Computed values

Crystal  Symmetry  Case  Functional  Remark  Total spin moment m_s of the cell [Bohr magnetons]  Largest on-site spin moment [Bohr magnetons]
In1 N4 Sc2 Y1  Cmmm, orthorhombic  neutral indium vacancy defect, 32-atom cell  DFT (r2SCAN)  -  2.996  0.411
Cd2 In1 Li1 Te4  I-42m, tetragonal  silicon replacing indium, 1 in 4  mBEEF  doubtful: the moment doesn't fit the electron count, so bands are partly filled on this k-mesh  0.502  0.089
V2NbMoS8  Imm2  Cd substituting for V, 1 in 4  HSEsol  -  2.792  1.129
modified spinel magnesium orthosilicate  -  bismuth replacing silicon, 1 in 4  DFT (PBEsol)  -  0.968  0.235
BiTaO4 (bismuth tantalate)  P-1, triclinic  phosphorus replacing oxygen (site 3 of 8), 1 in 16  r²SCAN+D3(BJ)  -  1  0.532
Fr2 Se2 Zn1  Ibam, orthorhombic  gallium replacing zinc, 1 in 6  DFT (r2SCAN)  -  0.999  0.221
kesterite Cu2ZnGeS4  I-4  Mn substituting for Zn, 1 in 5  DFT-LDA  -  5  3.926
trirutile zinc tantalate  -  carbon replacing oxygen (site 1 of 2), 8.33% C  mBJ  -  2  0.789